tetragonal Au2Zn2In (I4/mmm) / r2SCAN / In quadrupolar coupling magnitude 109 MHz / highest ν_NQR(In) 18.1 MHz